| Formula | Space group | Theory | Unit-cell edge length a [angstrom] | b [angstrom] |
|---|---|---|---|---|
| BaAu2O2 | Fddd | DFT (r2SCAN) | 8.493 | 8.495 |